Calculated properties

(101)-oriented alpha-cristobalite SiO2 with 4.9 Q3 Si-OH surface sites per nm², band of the Si-O stretch of OH bonded to Si (mixed with the bend of OH bonded to Si; motion of the slab's own bonds; the higher in wavenumber of 2 such; one mode per cell) at the reacting site before the step O-HfCl2(OH)* + H2O → O-HfCl(OH)2* + HCl (earlier: HfCl4 binds at O-H and loses Cl as HCl, then H2O replaces the grafted group's Cl with OH, releasing HCl), 1.6 nm² supercell
functional: rev-vdW-DF2
remark: not checked against measurements
per-cell infrared absorption intensity for light polarized normal to the surface: 0.5 km/mol